First-principles data

* HfO$_2$ + 6.25 at.% Si (cation basis), orthorhombic Pbca, antipolar, in-plane cell vectors of the polar phase's (001) plane scaled by -3% biaxial strain, own orientation of lowest energy, one special quasi-random Hf$_{30}$Si$_2$O$_{64}$ cell: DFT (LDA) (remark: not checked against measurements) energy relative to the polar Pca21 film -42.5 meV per formula unit
* Mg-doped antipolar orthorhombic Pbca ZrO$_2$ with 3.12% Mg on the cation sites and 1.56% charge-compensating O vacancies on the O sites, in-plane cell vectors of the polar phase's (111) plane scaled by -2% biaxial strain, own orientation of lowest energy, one special quasi-random Zr$_{31}$MgO$_{63}$ cell: r2SCAN+rVV10 (remark: not checked against measurements) energy relative to the polar Pca21 film -17.9 meV per formula unit
* P42/nmc-phase HfO$_2$ (tetragonal), film constrained in plane to the (001) net of the polar phase, biaxially strained by -3%, in its own energetically favored orientation: DFT-PBEsol (remark: the same calculation in r2SCAN+rVV10 missed its lab check) energy relative to the polar Pca21 film 41.0 meV per formula unit
* lanthanum-doped Hf$_{0.5}$Zr$_{0.5}$O$_2$ in the polar Pca2_1 phase, La on 6.25% of cation sites with compensating V_O on 1.56% of O sites, in-plane cell vectors of the polar phase's (111) plane scaled by -1% biaxial strain, own orientation of lowest energy, one special quasi-random Hf$_{15}$Zr$_{15}$La$_2$O$_{63}$ cell: DFT (LDA) (remark: not checked against measurements) energy relative to the polar Pca21 film 0.0 meV per formula unit
* tetragonal (P42/nmc) ZrO$_2$:Sr with Sr at a cation-site fraction of 3.12% and compensating V_O at an O-site fraction of 1.56%, in-plane cell vectors of the polar phase's (111) plane scaled by -1% biaxial strain, own orientation of lowest energy, one special quasi-random Zr$_{31}$SrO$_{63}$ cell: DFT (LDA) (remark: the same calculation in r2SCAN+rVV10 missed its lab check) energy relative to the polar Pca21 film -5.5 meV per formula unit
* antipolar orthorhombic Pbca Hf$_{0.5}$Zr$_{0.5}$O$_2$, in-plane cell vectors of the polar phase's (001) plane scaled by -1% biaxial strain, own orientation of lowest energy, one special quasi-random Hf$_{16}$Zr$_{16}$O$_{64}$ cell: DFT-PBEsol (remark: not checked against measurements) energy relative to the polar Pca21 film -19.2 meV per formula unit
* scandium-doped Hf$_{0.5}$Zr$_{0.5}$O$_2$ in the polar Pca2_1 phase, Sc on 6.25% of cation sites with compensating V_O on 1.56% of O sites, in-plane cell vectors of the polar phase's (111) plane scaled by +3% biaxial strain, own orientation of lowest energy, one special quasi-random Hf$_{15}$Zr$_{15}$Sc$_2$O$_{63}$ cell: DFT-r2SCAN (remark: not checked against measurements) energy relative to the polar Pca21 film 0.0 meV per formula unit
* antipolar orthorhombic (Pbca) ZrO2 with Ce on 6.25% of the cation sites, clamped to the polar phase's (111) plane at -2% biaxial strain, in its own lowest orientation, one quasi-random Zr30Ce2O64 cell: DFT-r2SCAN (remark: not checked against measurements) energy relative to the polar Pca21 film -8.3 meV per formula unit
* tetragonal (P42/nmc) HfO$_2$:Al with Al at a cation-site fraction of 6.25% and compensating V_O at an O-site fraction of 1.56%, in-plane cell vectors of the polar phase's (111) plane scaled by 0% biaxial strain, own orientation of lowest energy, one special quasi-random Hf$_{30}$Al$_2$O$_{63}$ cell: DFT-r2SCAN (remark: the same calculation in r2SCAN+rVV10 missed its lab check; the tetragonal cell is distorted, and is tetragonal only on average) energy relative to the polar Pca21 film 20.6 meV per formula unit
* antipolar orthorhombic (Pbca) Hf0.5Zr0.5O2 with Mg on 3.12% of the cation sites and compensating vacancies on 1.56% of the O sites, clamped to the polar phase's (001) plane at +2% biaxial strain, in its own lowest orientation, one quasi-random Zr16Hf15MgO63 cell: DFT-r2SCAN (remark: not checked against measurements) energy relative to the polar Pca21 film -17.2 meV per formula unit
* Mg-doped antipolar orthorhombic Pbca HfO$_2$ with 3.12% Mg on the cation sites and 1.56% charge-compensating O vacancies on the O sites, in-plane cell vectors of the polar phase's (111) plane scaled by 0% biaxial strain, own orientation of lowest energy, one special quasi-random Hf$_{31}$MgO$_{63}$ cell: DFT-r2SCAN (remark: not checked against measurements) energy relative to the polar Pca21 film -11.4 meV per formula unit
* tetragonal (P42/nmc) ZrO$_2$:Ba with Ba at a cation-site fraction of 3.12% and compensating V_O at an O-site fraction of 1.56%, in-plane cell vectors of the polar phase's (001) plane scaled by -2% biaxial strain, own orientation of lowest energy, one special quasi-random Zr$_{31}$BaO$_{63}$ cell: DFT (LDA) (remark: the same calculation in r2SCAN+rVV10 missed its lab check) energy relative to the polar Pca21 film 9.2 meV per formula unit